First-principles data

r2SCAN+rVV10//rev-vdW-DF2 predicts that solid Fe2(C4H8Se2)(CO)6 (C4H8Se2 has SMILES CC(C[Se-])C[Se-]) (Pnma molecular crystal, 4 f.u. per primitive cell) (remark: the same calculation in rev-vdW-DF2 missed its lab check on differences between like compounds) has a static sublimation energy without vibrational contributions of 115.4 kJ/mol and a molar sublimation enthalpy Δ_subH_m(298 K) of 110.9 kJ/mol.
r2SCAN-D4//rev-vdW-DF2 predicts that solid Cr(C10H12O2)(CO)3 (C10H12O2 has SMILES CC1(c2ccccc2)OCCO1) (molecular crystal, space group P-1, 2 formula units per primitive cell) (remark: the same calculation in rev-vdW-DF2 missed its lab check on differences between like compounds) has a static sublimation energy without vibrational contributions of 114.9 kJ/mol, a molar sublimation enthalpy Δ_subH_m(298 K) of 108.6 kJ/mol and a D4 dispersion correction to the static sublimation energy of 63.7 kJ/mol.
r2SCAN-D4//rev-vdW-DF2 gives solid Pd(C11H11N2)(hfac) (C11H11N2 has SMILES Cc1cc(C)c(-c2ccccn2)[n-]1) (molecular crystal, space group P21/c, 4 formula units per primitive cell, an ordered model of a disordered crystal) (remark: the same calculation in rev-vdW-DF2 missed its lab check on differences between like compounds) a static sublimation energy without vibrational contributions of 142.3 kJ/mol, a Δ_subH at 298 K (approximated by static Δ_subE − 2RT) of 137.3 kJ/mol and a D4 dispersion correction to the static sublimation energy of 89.2 kJ/mol.
r2SCAN+rVV10//rev-vdW-DF2 predicts that solid Gd(C13H32N3Si2)2(C6H16NSi) (C13H32N3Si2 has SMILES CC(C)N=C([N-]C(C)C)N([Si](C)(C)C)[Si](C)(C)C, C6H16NSi has SMILES CC(C)[N-][Si](C)(C)C) (molecular crystal, space group P21/c, Z = 4 in the primitive cell, hypothetical structure based on the Ce analogue) (remark: the same calculation in rev-vdW-DF2 missed its lab check on differences between like compounds) has a static sublimation energy without vibrational contributions of 182.3 kJ/mol and a Δ_subH at 298 K (approximated by static Δ_subE − 2RT) of 177.3 kJ/mol.
rev-vdW-DF2 gives Os₃(CO)₁₀H₂(s) (molecular crystal in the P1̄ structure, primitive cell of 2 formula units) (remark: this method missed its lab check on differences between like compounds; this functional's sublimation energies depend on the pseudopotentials) a static sublimation energy without vibrational contributions of 104.3 kJ/mol, a molar sublimation enthalpy Δ_subH_m(298 K) of 99.4 kJ/mol, a negative of the intermolecular contribution to the lattice energy (−U_inter) of 109.1 kJ/mol and a ΔE_relax (isolated molecule, crystal geometry → optimized geometry) of -4.8 kJ/mol.
r2SCAN-D4//rev-vdW-DF2 gives solid Sn(S2CNEt2)4 (molecular crystal in the C2/c structure, primitive cell of 2 formula units) (remark: the same calculation in rev-vdW-DF2 missed its lab check on differences between like compounds) a static sublimation energy without vibrational contributions of 227.8 kJ/mol, a molar sublimation enthalpy Δ_subH_m(298 K) of 223.7 kJ/mol and a D4 dispersion correction to the static sublimation energy of 136.0 kJ/mol.
r2SCAN+rVV10//rev-vdW-DF2 gives solid In2(C8H5F3NO)2(OtBu)4 (C8H5F3NO has SMILES [O-]C(=Cc1ccccn1)C(F)(F)F) (molecular crystal, space group P21/c, Z = 4 in the primitive cell, hypothetical structure based on the Al analogue) (remark: the same calculation in rev-vdW-DF2 missed its lab check on differences between like compounds) a static sublimation energy without vibrational contributions of 179.4 kJ/mol and a Δ_subH at 298 K (approximated by static Δ_subE − 2RT) of 174.5 kJ/mol.
rev-vdW-DF2 gives solid Mn(tmeda)(C4H14NSi2)2 (C4H14NSi2 has SMILES C[SiH](C)[N-][SiH](C)C) (molecular crystal in the P21/c structure, primitive cell of 4 formula units) (remark: this method missed its lab check on differences between like compounds; this functional's sublimation energies depend on the pseudopotentials) a static sublimation energy without vibrational contributions of 146.9 kJ/mol, a Δ_subH at 298 K (approximated by static Δ_subE − 2RT) of 142.0 kJ/mol, a negative of the intermolecular contribution to the lattice energy (−U_inter) of 151.0 kJ/mol and a ΔE_relax (isolated molecule, crystal geometry → optimized geometry) of -4.1 kJ/mol.
r2SCAN-D4//rev-vdW-DF2 predicts that the sublimation 1/2 Fe2(hmds)2(NHtBu)2(s) → FeC10H28N2Si2(g) (molecular crystal in P21/c with Z = 2 in the primitive cell, ordered approximant of a disordered structure) (remark: the same calculation in rev-vdW-DF2 missed its lab check on differences between like compounds; the crystal's bond lengths may be wrong, to judge by measurements) has a static sublimation energy without vibrational contributions of 195.3 kJ/mol and a Δ_subH at 298 K (approximated by static Δ_subE − 2RT) of 190.3 kJ/mol.
r2SCAN+rVV10//rev-vdW-DF2 gives the sublimation Ti2(C7H17N2O)4O2(s) → Ti2(C7H17N2O)4O2(g) (C7H17N2O has SMILES CN(C)CC([O-])CN(C)C) (molecular crystal in C2/c with Z = 2 in the primitive cell, ordered approximant of a disordered structure) (remark: the same calculation in rev-vdW-DF2 missed its lab check on differences between like compounds) a static sublimation energy without vibrational contributions of 206.3 kJ/mol and a Δ_subH at 298 K (approximated by static Δ_subE − 2RT) of 201.3 kJ/mol.
PBE0-D4//rev-vdW-DF2 predicts that the sublimation 1/2 In2(C7H16NO2)2(Me)4(s) → InC9H22NO2(g) (C7H16NO2 has SMILES COCCNCC(C)(C)[O-]) (molecular crystal, space group P-1, 2 formula units per primitive cell, hypothetical packing copied from the Al analogue) (remark: the same calculation in rev-vdW-DF2 missed its lab check on differences between like compounds) has a static sublimation energy without vibrational contributions of 132.0 kJ/mol and a Δ_subH at 298 K (approximated by static Δ_subE − 2RT) of 127.0 kJ/mol.
r2SCAN-D4//rev-vdW-DF2 predicts that solid Ru(C10H18N2P)(C5Me5) (C10H18N2P has SMILES CC(C)(C)c1n[n-]c(C(C)(C)C)p1) (molecular crystal in the C2/c structure, primitive cell of 4 formula units) (remark: the same calculation in rev-vdW-DF2 missed its lab check on differences between like compounds) has a static sublimation energy without vibrational contributions of 110.4 kJ/mol, a Δ_subH at 298 K (approximated by static Δ_subE − 2RT) of 105.4 kJ/mol and a D4 dispersion correction to the static sublimation energy of 77.4 kJ/mol.
PBE0-D4//rev-vdW-DF2 gives solid Fe(C6H8P)(C5H5) (C6H8P has SMILES PCc1cc[cH-]c1) (molecular crystal in the P21/c structure, primitive cell of 4 formula units) (remark: the same calculation in rev-vdW-DF2 missed its lab check on differences between like compounds) a static sublimation energy without vibrational contributions of 89.0 kJ/mol, a molar sublimation enthalpy Δ_subH_m(298 K) of 84.1 kJ/mol and a D4 dispersion correction to the static sublimation energy of 92.1 kJ/mol.
r2SCAN+rVV10//rev-vdW-DF2 predicts that the sublimation of 2 MoSF₄(s) to Mo₂F₈S₂(g) (chain structure, space group Pca21, 24 formula units per primitive cell) (remark: the same calculation in rev-vdW-DF2 missed its lab check on differences between like compounds; the volume may be wrong, to judge by measurements) has a static sublimation energy without vibrational contributions of 105.0 kJ/mol and a Δ_subH at 298 K (approximated by static Δ_subE − 2RT) of 100.1 kJ/mol.
r2SCAN+rVV10//rev-vdW-DF2 predicts that solid Ga(C9H15O2)3 (C9H15O2 has SMILES CCCCC(C(C)=O)=C(C)[O-]) (molecular crystal, space group P1̄, Z = 2 in the primitive cell, hypothetical structure based on the Co analogue) (remark: the same calculation in rev-vdW-DF2 missed its lab check on differences between like compounds) has a static sublimation energy without vibrational contributions of 205.2 kJ/mol and a Δ_subH at 298 K (approximated by static Δ_subE − 2RT) of 200.3 kJ/mol.
r2SCAN-D4//rev-vdW-DF2 gives solid C12H28GeN2S2Te (SMILES CN(C)CC(C)(C)[S][Ge]1([Te-])[S]C(C)(C)C[N+]1(C)C) (molecular crystal, space group P21/c, 4 formula units per primitive cell) (remark: the same calculation in rev-vdW-DF2 missed its lab check on differences between like compounds) a static sublimation energy without vibrational contributions of 126.7 kJ/mol, a Δ_subH at 298 K (approximated by static Δ_subE − 2RT) of 121.7 kJ/mol and a D4 dispersion correction to the static sublimation energy of 76.1 kJ/mol.
r2SCAN-D4//rev-vdW-DF2 predicts that solid Ti(C17H29)(C7H7) (C17H29 has SMILES CC(C)(C)c1cc(C(C)(C)C)[c-](C(C)(C)C)c1, C7H7 has SMILES C1=CC=C[CH-]C=C1) (molecular crystal, space group P21/c, 4 formula units per primitive cell, hypothetical packing copied from the Zr analogue) (remark: the same calculation in rev-vdW-DF2 missed its lab check on differences between like compounds) has a static sublimation energy without vibrational contributions of 107.3 kJ/mol, a Δ_subH at 298 K (approximated by static Δ_subE − 2RT) of 102.4 kJ/mol and a D4 dispersion correction to the static sublimation energy of 79.9 kJ/mol.
r2SCAN-D4//rev-vdW-DF2 predicts that solid Pd(C11H5F6N2)(hfac) (C11H5F6N2 has SMILES FC(F)(F)c1cc(C(F)(F)F)c(-c2ccccn2)[n-]1) (molecular crystal in the P1̄ structure, primitive cell of 8 formula units) (remark: the same calculation in rev-vdW-DF2 missed its lab check on differences between like compounds) has a static sublimation energy without vibrational contributions of 142.5 kJ/mol, a Δ_subH at 298 K (approximated by static Δ_subE − 2RT) of 137.5 kJ/mol and a D4 dispersion correction to the static sublimation energy of 86.0 kJ/mol.
r2SCAN+rVV10//rev-vdW-DF2 predicts that the sublimation Ni2(C8H20O4Sb)4(s) → Ni2(C8H20O4Sb)4(g) (molecular crystal, space group P-1, 1 formula unit per primitive cell) (remark: the same calculation in rev-vdW-DF2 missed its lab check on differences between like compounds) has a static sublimation energy without vibrational contributions of 274.8 kJ/mol and a Δ_subH at 298 K (approximated by static Δ_subE − 2RT) of 269.9 kJ/mol.
r2SCAN-D4//rev-vdW-DF2 gives solid C4H10BCl3O (SMILES CC[O+](CC)[B-](Cl)(Cl)Cl) (molecular crystal, space group Pbcn, 8 formula units per primitive cell) (remark: the same calculation in rev-vdW-DF2 missed its lab check on differences between like compounds) a static sublimation energy without vibrational contributions of 89.3 kJ/mol, a molar sublimation enthalpy Δ_subH_m(298 K) of 84.5 kJ/mol and a D4 dispersion correction to the static sublimation energy of 40.2 kJ/mol.
PBE0-D4//rev-vdW-DF2 gives crystalline La(iPr-guan)3 (molecular crystal, space group C2/c, Z = 4 in the primitive cell, hypothetical structure based on the Nd analogue) (remark: the same calculation in rev-vdW-DF2 missed its lab check on differences between like compounds) a static sublimation energy without vibrational contributions of 124.4 kJ/mol, a Δ_subH at 298 K (approximated by static Δ_subE − 2RT) of 119.5 kJ/mol and a D4 dispersion correction to the static sublimation energy of 158.8 kJ/mol.
rev-vdW-DF2 predicts that the sublimation of crystalline CdBr₂ as intact molecules (layered structure, space group R-3m, 1 formula unit per primitive cell) (remark: this method missed its lab check on differences between like compounds; the volume may be wrong, to judge by measurements; this functional's sublimation energies depend on the pseudopotentials) has a static sublimation energy without vibrational contributions of 153.1 kJ/mol and a molar sublimation enthalpy Δ_subH_m(298 K) of 149.5 kJ/mol.
r2SCAN+rVV10//rev-vdW-DF2 predicts that solid Sr(C13H23)2(thf) (C13H23 has SMILES C=C(C=C([CH2-])C(C)(C)C)C(C)(C)C) (molecular crystal in the P1̄ structure, primitive cell of 4 formula units) (remark: the same calculation in rev-vdW-DF2 missed its lab check on differences between like compounds) has a static sublimation energy without vibrational contributions of 171.1 kJ/mol and a Δ_subH at 298 K (approximated by static Δ_subE − 2RT) of 166.2 kJ/mol.
rev-vdW-DF2 predicts that solid Nd(C2H12B2N)3(thf) (C2H12B2N has SMILES [BH3-][N+]([BH3-])(C)C) (molecular crystal, space group Pca21, 8 formula units per primitive cell, an ordered model of a disordered crystal) (remark: this method missed its lab check on differences between like compounds; this functional's sublimation energies depend on the pseudopotentials) has a static sublimation energy without vibrational contributions of 142.6 kJ/mol, a Δ_subH at 298 K (approximated by static Δ_subE − 2RT) of 137.7 kJ/mol, a negative of the intermolecular contribution to the lattice energy (−U_inter) of 149.5 kJ/mol and a ΔE_relax (isolated molecule, crystal geometry → optimized geometry) of -6.9 kJ/mol.